DFT results

diamond cubic silicon (space group Fd-3m), Zr_i, charge +1, spin 3/2, about Td symmetry, nucleus: Si with 4 Si at 2.35 to 2.36 Å, 5.96 Å from the atom with the most spin, mean of 12 alike by r2SCAN on HSE06 geometries => spin density integrated over the atom's Voronoi cell 0.008 electrons
4H-silicon carbide, Ti_Si–V_C, 4H polytype, charge +1, spin 1/2, on the hexagonal site of C and the quasi-cubic site of Si, about Cs symmetry, nucleus: Ti with 3 C at 2.00 to 2.13 Å, part of the defect and with the most spin by DD-PBE0 on HSE06 geometries => spin density integrated over the atom's Voronoi cell 0.420 electrons
cubic diamond (carbon), Cl_C, charge -1, spin 1, about C2v symmetry, nucleus: C with 4 C at 1.53 to 1.54 Å, 3.72 Å from the atom with the most spin, mean of 4 alike by r2SCAN on HSE06 geometries => spin density integrated over the atom's Voronoi cell 0.011 electrons
beta-Si3N4 (space group P63/m), Si on N's site next to interstitial H, charge -1, spin 1/2, on the N site with 3 Si at a mean 1.74 Å, about C1 symmetry, nucleus: Si with 3 N at 1.71 to 1.79 Å and 1 Si at 2.14 Å, 2.14 Å from the atom with the most spin by PBEsol on HSE06 geometries (remark: this charge is never the stable one) => spin density integrated over the atom's Voronoi cell 0.038 electrons
ordered Hf0.5Zr0.5O2 (space group Pc), Ge_Hf, polar orthorhombic phase, Hf and Zr in alternate (001) planes, charge -1, spin 1/2, about C1 symmetry, nucleus: Hf with 7 O at 2.07 to 2.26 Å, 3.49 Å from the atom with the most spin by DD-PBE0 on HSE06 geometries (remark: this charge is never the stable one) => spin density integrated over the atom's Voronoi cell 0.007 electrons
α-quartz silica, B_Si–P_Si, charge -1, spin 1/2, about C1 symmetry, nucleus: P with 4 O at 1.60 to 1.75 Å, part of the defect and with the most spin by HSE06 (remark: this charge is never the stable one) => spin density integrated over the atom's Voronoi cell 0.512 electrons, net s-electron spin within the atom's projector augmented-wave sphere 0.139 electrons, site-projected net spin of p character (PAW sphere) 0.167 electrons, d contribution to the site's PAW-sphere spin magnetisation 0.044 electrons
m-hafnium oxide, C_O–C_O, charge -1, spin 1/2, on the O site with 4 Hf at a mean 2.20 Å and the O site with 3 Hf at a mean 2.08 Å, about C1 symmetry, nucleus: Hf with 6 O at 2.07 to 2.27 Å and 1 C at 2.35 Å, 3.7 Å from the atom with the most spin by DD-PBE0 on HSE06 geometries => spin density integrated over the atom's Voronoi cell 0.051 electrons
zinc blende indium phosphide, V_In, charge 0, spin 1/2, about Cs symmetry, nucleus: In with 4 P at 2.56 to 2.57 Å, 4.36 Å from the atom with the most spin, mean of 2 alike by DD-PBE0 on HSE06 geometries (remark: a lower, rearranged state exists; the state is in doubt) => spin density integrated over the atom's Voronoi cell 0.021 electrons
sinoite (disilicon dinitride oxide), V_Si–H_i, charge -2, spin 1/2, about C1 symmetry, nucleus: Si with 1 O at 1.62 Å and 3 N at 1.69 to 1.75 Å, 1.69 Å from the atom with the most spin by DD-PBE0 on HSE06 geometries => spin density integrated over the atom's Voronoi cell 0.002 electrons
cubic gallium arsenide, O_As, charge 0, spin 1/2, about C3v symmetry, nucleus: Ga with 3 As at 2.46 Å, with the most spin by HSE06 (remark: this charge is never the stable one) => spin density integrated over the atom's Voronoi cell 0.387 electrons, net s-electron spin within the atom's projector augmented-wave sphere 0.110 electrons, site-projected net spin of p character (PAW sphere) 0.187 electrons, d contribution to the site's PAW-sphere spin magnetisation -0.002 electrons
anatase titanium dioxide, Fe_Ti, charge -2, spin 2, about D2d symmetry, nucleus: Fe with 6 O at 2.04 to 2.11 Å, part of the defect and with the most spin by HSE06 => spin density integrated over the atom's Voronoi cell 3.747 electrons, net s-electron spin within the atom's projector augmented-wave sphere 0.013 electrons, site-projected net spin of p character (PAW sphere) 0.018 electrons, d contribution to the site's PAW-sphere spin magnetisation 3.688 electrons
wurtzite AlN (space group P63mc), Cl on N's site, charge -1, spin 1/2, about Cs symmetry, nucleus: Al with 4 N at 1.87 to 1.90 Å, 5.22 Å from the atom with the most spin, mean of 2 alike by r2SCAN on HSE06 geometries => spin density integrated over the atom's Voronoi cell 0.003 electrons